Calculated properties

Q: What does AM05 give for Al2CuCo in P4/mmm, #123 (uniaxial strain ∥ [100]: -0.75%)?
A: The near-Fermi-level density of states (DOS, window half-width ≈ 0.2 eV) is 0.521 states/eV per atom, the mean Fermi velocity ⟨vF⟩ is 4.389 10⁵ m/s, the spin polarization near the Fermi level is 2.87 % and the largest on-site spin moment is 0.143 μ_B.

Task: estimate the PET-OMAD-S (machine-learned potential) result for TiTaC in Imma (+2.25% biaxial strain in the (001) plane).
Answer: E_strained − E_unstrained 3.041 meV per atom and average in-plane stress (σxx + σyy)/2 (tensile > 0) 1.557 GPa